Calculated properties

BaSe2 (space group I4_1/amd); HSE06 hybrid DFT; theoretical lowest direct bandgap 2.10 eV; theoretical band gap with SOC 1.53 eV